Computed values

TaNbS4 in P-3m1, -1% biaxial strain in the (0001) plane / DFT (r2SCAN) / density of electronic states g(E) within roughly 0.4 eV on either side of the Fermi level 0.637 states/eV per atom
Au2CuAlTe4 in Fmm2, orthorhombic / rev-vdW-DF2 / density of electronic states g(E) within roughly 0.4 eV on either side of the Fermi level 0.500 states/eV per atom
TaPtGe in Pnma / DFT (r2SCAN) / density of electronic states g(E) within roughly 0.4 eV on either side of the Fermi level 0.486 states/eV per atom / G_Hill 33.92 GPa / modulus of elasticity (Hill average) 96.15 GPa / ν (Hill average) 0.417 / polycrystalline longitudinal elastic wave velocity vl 3.920 km s⁻¹ / aggregate shear-wave velocity VS 1.477 km s⁻¹
Hf3Zr3Ru4Ir2 in P4/mmm, tetragonal / DFT (r2SCAN) / density of electronic states g(E) within roughly 0.4 eV on either side of the Fermi level 0.539 states/eV per atom
Hf4NbVSe6Te6 in P1, triclinic / r²SCAN+rVV10 / density of electronic states g(E) within roughly 0.4 eV on either side of the Fermi level 0.293 states/eV per atom / near-EF spin polarization 33.28 % / maximum local spin moment 1.968 Bohr magnetons
Ti2PtSiGe in I4/m, tetragonal / DFT (r2SCAN) / density of electronic states g(E) within roughly 0.4 eV on either side of the Fermi level 0.607 states/eV per atom
Y3MoO6 in R-3, rhombohedral, +2% (10-10) biaxial strain / DFT-PBEsol (remark: doubtful: a missing or small moment may come from starting with too little spin, or none) / density of electronic states g(E) within roughly 0.4 eV on either side of the Fermi level 0.596 states/eV per atom / energy relative to the unstrained structure 6.390 meV atom⁻¹ / average in-plane normal stress (+ tensile, − compressive) 4.027 GPa
Pt2NiAgCu8 in P2/m, monoclinic / DFT (LDA) / density of electronic states g(E) within roughly 0.4 eV on either side of the Fermi level 0.559 states/eV per atom
Ti4GaS8 in F-43m / BLYP / density of electronic states g(E) within roughly 0.4 eV on either side of the Fermi level 0.770 states/eV per atom
Mg4Pd2GaAl in P-6, hexagonal / DFT-PBEsol (remark: doubtful: the k-mesh, or the interpolation on it, may be too coarse) / density of electronic states g(E) within roughly 0.4 eV on either side of the Fermi level 0.290 states/eV per atom
Ba3Sr3Pb2SbGe3 in C2, monoclinic, -2% (010) biaxial strain / HSE12s / density of electronic states g(E) within roughly 0.4 eV on either side of the Fermi level 0.443 states/eV per atom
TaWMo2S8 in Cm, -3.6% biaxial strain in the (100) plane / rev-vdW-DF2 / density of electronic states g(E) within roughly 0.4 eV on either side of the Fermi level 0.323 states/eV per atom / energy relative to the unstrained structure 43.14 meV atom⁻¹ / average in-plane normal stress (+ tensile, − compressive) -11.02 GPa
TiNb2 in P6_3/mmc, hexagonal / DFT (r2SCAN) / density of electronic states g(E) within roughly 0.4 eV on either side of the Fermi level 1.429 states/eV per atom
ThBi in Imma, orthorhombic / hybrid DFT (HSE06) / density of electronic states g(E) within roughly 0.4 eV on either side of the Fermi level 0.802 states/eV per atom
MnHgTe2 in R-3m, rhombohedral, magnetic configuration: parallel / DFT (r2SCAN) / density of electronic states g(E) within roughly 0.4 eV on either side of the Fermi level 0.431 states/eV per atom / near-EF spin polarization 41.49 % / maximum local spin moment 3.847 Bohr magnetons
Nb2MnSe4 in C2/m, monoclinic, treated as non-magnetic / DFT-PBEsol / density of electronic states g(E) within roughly 0.4 eV on either side of the Fermi level 0.873 states/eV per atom